* Rb2InAsBr6 [R-3]: SCAN CBM effective mass 0.11 m0
* Hf4NbC4 [I4/m], -3% biaxial strain in the (001) plane: PET-MAD-S 1.6 (machine-learned potential) strain-induced change in total energy 38.35 meV/atom, direction-averaged in-plane stress σ_ip (positive for tension) -16.39 GPa
* As₄Ca₂Ir₃ [P4mm, #99], uniaxial [001] strain of -0.75%: DFT-LDA (remark: doubtful) D(E) averaged from about 0.2 eV below to about 0.2 eV above E_F 0.405 states/eV per atom
* ordered W₀.₇₅Mo₀.₂₅O₃ [I4mm, #107], uniaxial [100] strain of +2.4%: TASK energy at which optical absorption first reaches 10 per micrometre 2.327 eV, reflectance at 589 nm 24.12 %, RI at 589 nm 2.901, RI at 193 nm 1.281, optical extinction coefficient at a wavelength of 193 nm 1.176